Computed values

At the r2SCAN meta-GGA level, Bi on Pd's site in amorphous Pd80Si20 (mean over sites) (remark: not checked against measurements; a learned potential made the glass; sites were chosen for an easy hop of the host's atom) shows a ΔE‡ for the hop into a neighboring Pd vacancy of 0.22 eV.